Computed values

MACE-MPA-0 (machine-learned potential) run on BaPdP (#198), neutral vacant P site (Va_{P}), pure-element reservoirs, 24-atom supercell finished: formation energy = 2.43 eV
HISS run on MgAuIn (#216) (remark: doubtful) finished: density of states within about 0.4 eV of the Fermi level = 0.385 states/eV per atom